hydrolytic cleavage of the silicon–oxygen bond of the SiO₂ model compound Si(OH)₂F-OSi(OH)₃ facilitated by aqueous HF, microsolvated by 3 extra waters, 1 mol/L etchant, associative route, not the most favorable path found
functional: ωB97M-V/C-PCM//B3LYP-D4
remark: this method missed its lab check
Gibbs energy barrier at 25 °C (largest rise from the reactants or any minimum reached first): 90.0 kJ/mol

dehydrated amorphous SiO₂ surface exposing strained silicon atoms and bearing 1.4 free OH groups per square nanometer, Cl atom (in Cl3Zr; bonded to Zr; one of 3 alike) of reacted ZrCl4 (split into Cl3Zr (on O) and Cl (on Si)), surface coverage 0.69 nm⁻²
functional: PBEsol ΔSCF on r²SCAN+rVV10 geometries
remark: its lab check passed, but had no case like this; one small patch, and a learned potential made the glass; the surface is metastable, as it has a lower form; other products may be lower
core-level Cl 2p3/2 binding energy (from the vacuum level of the adsorbate-free surface, calibrated to one measured line): 205.21 eV

gas-phase ion-pair formation e⁻ + GaMe2(OSiMe3) → GaMe(OSiMe3)⁺ + CH3⁻ + e⁻
functional: ωB97M-V//ωB97X-D3(BJ)
remark: not checked against measurements
thermochemical threshold energy at 0 K: 9.42 eV

AlMe3 adsorbed on Si(111), with one CH3 on each top Si atom, intact molecule, surface coverage 0.87 nm^-2
functional: rev-vdW-DF2//r²SCAN+rVV10
remark: not checked against measurements; counts from the monomer, though the vapour can be largely dimers
adsorption energy (negative if bound): -0.40 eV

fluorinated α-Al₂O₃(0001) with 15.3 F/nm², ligand transfer F* + BCl3 → Cl* + BFCl2, which hands Cl to a top Al atom (originally bonded to 3 O and 3 F; already with 2 Cl in place of as many F), 1.37 nm² surface cell
functional: RPBE//r²SCAN+rVV10
remark: not checked against measurements
adsorption energy before reaction (negative if bound): 0.20 eV

hydroxylated monoclinic ZrO₂(-111) with 4.5 bridging OH nm⁻², reaction Hf(MeCp)2Me2 → Hf(MeCp)2Me* + Me* (Hf(MeCp)2Me2 = dimethylbis(methylcyclopentadienyl)hafnium), 1.33 nm² supercell
functional: r²SCAN+rVV10
Hf-O distance at the transition state (a bond that the reaction forms): 2.22 Å
C-Zr distance at the transition state (a bond that the reaction forms): 2.48 Å
Hf-C distance at the transition state (a bond that the reaction breaks): 2.74 Å
lower bound on the transition state's imaginary frequency: 391 cm-1

am-HfO₂ with a surface OH concentration of 6.7 per nm², N atom (bonded to N and O) of intact adsorbed N2O, surface coverage 0.84 nm⁻²
functional: r²SCAN on r²SCAN+rVV10 geometries
remark: one small patch, and a learned potential made the glass; less sure, as electrons probably drifted into a level that the hole pulls down
Bader charge of N (with the core hole, counting its charge): -0.35 e
adsorbate's gain of Bader electrons with the core hole (which overstates the charge transfer): 0.51

GaN (F-43m), slip by 1/2[1-10] on (111), in the glide set
functional: r2SCAN
remark: not checked against measurements
unstable stacking fault energy (relaxed only along the normal): 6849 mJ/m²
fraction of the slip at the energy's maximum (relaxed only along the normal): 0.5
greatest restoring stress (relaxed only along the normal): 77.93 GPa

gaseous GaMe2(NEtMe), name: (ethylmethylamido)dimethylgallium
functional: PBE0-D3(BJ)//ωB97X-D3(BJ)
remark: not checked against measurements; the ion is at best metastable
adiabatic electron affinity: -0.16 eV
anion vertical detachment energy: 0.63 eV

Mo(CH3C(CH2)(CH3)N)((CH3)3CN) adsorbed on Si-terminated hexagonal MoSi2(10-11)
functional: rev-vdW-DF2
longest Mo-N bond length within the adsorbate: 2.13 Å
longest C-N bond length within the adsorbate: 1.53 Å

β-N₄Si₃, nearest-neighbor B_Si–Si_N pair, charge +2, C1 symmetry, atom: the defect's B, with 3 N and 1 Si as neighbours
functional: r2SCAN
single-atom (Einstein) wavenumber (stiffest axis, with all other atoms held): 1036 cm-1
single-atom (Einstein) wavenumber (middle axis, with all other atoms held): 827 cm-1
single-atom (Einstein) wavenumber (softest axis, with all other atoms held): 584 cm-1

fluorine-passivated β-Ga₂O₃(010) with 11.6 fluorine atoms per nm², reaction Ga(CH3COO)* + 2 F* → Ga vacancy + GaF2(CH3COO)(g) at a top Ga atom (originally bonded to 3 F and 2 O), 1.37 nm² surface cell
functional: RPBE//r²SCAN+rVV10
remark: not checked against measurements; the surface is metastable, as it has a lower form
desorption energy of the etch product: 2.39 eV

NbP (#109), free-standing 0.66 nm diameter [110] nanowire, 10 atoms per unit cell, composition Nb₅P₅, T = 300 K, transport along the wire axis
functional: PBEsol on rescaled r²SCAN geometries
remark: not checked against measurements; partly reconstructed from the ideal cut
ballistic conductance (Fermi level shifted by -0.2 eV): 3.99 G₀
ballistic conductance (Fermi level shifted by -0.1 eV): 3.90 G₀
ballistic conductance (Fermi level shifted by +0.1 eV): 2.96 G₀
ballistic conductance (Fermi level shifted by +0.2 eV): 1.68 G₀

gas-phase reaction FeCl2 → FeCl + Cl
functional: a collision-limit estimate on r²SCAN-D4//PBE0-D3(BJ)
remark: not checked against measurements; a ground state's spin is unsure
log10 of an upper bound on the high-pressure rate constant in s⁻¹ (200 °C): -35.6
log10 of an upper bound on the high-pressure rate constant in s⁻¹ (300 °C): -26.5
log10 of an upper bound on the high-pressure rate constant in s⁻¹ (400 °C): -20.1

F_O in amorphous In-Ga oxide (In:Ga = 1:2), relative to half a molecule each of F₂ and O₂, electron chemical potential at the CBM, O site originally bonded to Ga at 1.87, 1.88 and 2.04 Å
functional: HSE06
remark: a learned potential made the glass; not checked against measurements; one site in one model
formation energy (charge +1): -0.17 eV
formation energy (charge -1): 1.13 eV

Mo (#229), In on Mo's site at the 1/2⟨111⟩ screw dislocation, dislocation with b = 1/2⟨111⟩ lying along ⟨111⟩, defect–image distance 8.1 Å along the line
functional: PBEsol
remark: the same calculation in r2SCAN missed its lab check in other metals
binding energy to the dislocation (positive if they attract): 0.58 eV